DFT results

Calculations on a vacancy of Si in zinc-blende SiGe in F-43m (an ordered alloy, charge -1, spin 3/2, about Td symmetry, nucleus: Si with 4 Ge at 2.40 to 2.42 Å, 2.42 Å from the atom with the most spin, mean of 12 alike) with r2SCAN on HSE06 geometries (remark: the isotropic part lacks core polarization) yield an isotropic ²⁹Si hyperfine parameter A$_{iso}$ of -8.83 MHz and an anisotropic part b of the silicon-29 hyperfine interaction (where A∥ = a + 2b) of -1.87 MHz. Calculations on the Au–N complex (Au$_\text{Si}$–N$_\text{Si}$) in c-elemental silicon (charge +1, spin 1/2, about C1 symmetry, nucleus: Si with 3 Si at 2.33 to 2.36 Å and 1 Au at 2.42 Å, with the most spin) with r2SCAN on HSE06 geometries (remark: the isotropic part lacks core polarization) yield an isotropic ²⁹Si hyperfine parameter A$_{iso}$ of -67.9 MHz and an anisotropic part b of the silicon-29 hyperfine interaction (where A∥ = a + 2b) of -23.9 MHz. Calculations on the As–F complex (As$_\text{Si}$–F$_\text{i}$) in alpha-quartz silicon(IV) oxide in P3$_2$21 (charge -1, spin 1/2, about C1 symmetry, nucleus: Si with 4 O at 1.60 to 1.63 Å, 3.07 Å from the atom with the most spin) with HSE (remark: this charge is never the stable one; the isotropic part lacks core polarization) yield an isotropic ²⁹Si hyperfine parameter A$_{iso}$ of -7.74 MHz and an anisotropic part b of the silicon-29 hyperfine interaction (where A∥ = a + 2b) of -1.80 MHz. Calculations on the vacancy–O complex (V$_\text{Si}$–O$_\text{i}$) in beta-trisilicon tetranitride (charge +3, spin 1/2, about C1 symmetry, nucleus: Si with 4 N at 1.72 to 1.83 Å, 2.74 Å from the atom with the most spin) with HSE (remark: the isotropic part lacks core polarization) yield an isotropic ²⁹Si hyperfine parameter A$_{iso}$ of -19.5 MHz and an anisotropic part b of the silicon-29 hyperfine interaction (where A∥ = a + 2b) of -2.78 MHz. Calculations on W at the Si position (W$_\text{Si}$) in 4H-carborundum (4H polytype, charge +1, spin 1/2, on the quasi-cubic site of Si, about Cs symmetry, nucleus: Si with 4 C at 1.87 to 1.88 Å, 3.14 Å from the atom with the most spin, mean of 2 alike) with DD-PBE0 on HSE06 geometries (remark: the isotropic part lacks core polarization) yield an isotropic ²⁹Si hyperfine parameter A$_{iso}$ of -58.1 MHz and an anisotropic part b of the silicon-29 hyperfine interaction (where A∥ = a + 2b) of -3.92 MHz. With r2SCAN on HSE06 geometries, we obtain for the Si–O complex (Si$_\text{Hf}$–O$_\text{i}$) in monoclinic hafnium dioxide (charge -1, spin 1/2, about C1 symmetry, nucleus: Si with 4 O at 1.63 to 1.66 Å, part of the defect, 3.09 Å from the atom with the most spin) (remark: this charge is never the stable one; the isotropic part lacks core polarization) an isotropic ²⁹Si hyperfine parameter A$_{iso}$ of 7.38 MHz and an anisotropic part b of the silicon-29 hyperfine interaction (where A∥ = a + 2b) of -2.31 MHz. With HSE, we obtain for an oxygen–silicon divacancy (V$_\text{O}$–V$_\text{Si}$) in sinoite (disilicon dinitride oxide) (charge -1, spin 1/2, about C1 symmetry, nucleus: Si with 1 O at 1.64 Å and 3 N at 1.69 to 1.76 Å, 1.69 Å from the atom with the most spin) (remark: the isotropic part lacks core polarization) an isotropic ²⁹Si hyperfine parameter A$_{iso}$ of 32.7 MHz and an anisotropic part b of the silicon-29 hyperfine interaction (where A∥ = a + 2b) of -2.33 MHz. With r2SCAN on HSE06 geometries, we obtain for the vacancy–H complex (V$_\text{O}$–H$_\text{i}$) in tetragonal hafnium(IV) silicate (HfSiO$_4$) in I4$_1$/amd (charge 0, spin 1/2, about Cs symmetry, nucleus: Si with 1 H at 1.47 Å and 3 O at 1.62 Å, 3.18 Å from the atom with the most spin) (remark: this charge is never the stable one; the isotropic part lacks core polarization) an isotropic ²⁹Si hyperfine parameter A$_{iso}$ of -331 MHz and an anisotropic part b of the silicon-29 hyperfine interaction (where A∥ = a + 2b) of -10.5 MHz.